Simulation summary

With PBE0-D3(BJ)//ωB97X-D3(BJ), we obtain for the gas-phase formation of PH$_2$SiH$_3$ and HN(CH$_3$)$_2$ from SiH$_3$N(CH$_3$)$_2$ and PH$_3$ by protonolysis (remark: the same calculation in ωB97M-V missed its lab check on activation energies) a singlet TS enthalpy relative to isolated reactants (T = 298 K) of 113.0 kJ mol⁻¹.
Calculations on the gas-phase formation of WO(CH$_3$CH$_2$O)Cl$_3$ and HCl from WOCl$_4$ and CH$_3$CH$_2$OH by protonolysis with r2SCAN-D4//ωB97X-D3(BJ) (remark: the same calculation in ωB97M-V missed its lab check on activation energies) yield a singlet TS enthalpy relative to isolated reactants (T = 298 K) of -21.0 kJ mol⁻¹.